FrFeP [C2/m] by r2SCAN+rVV10 => monolayer strain on release from the crystal 0.0 %, interlayer spacing in the crystal 12.30 Å, d_min (interlayer, atom to atom) 5.41 Å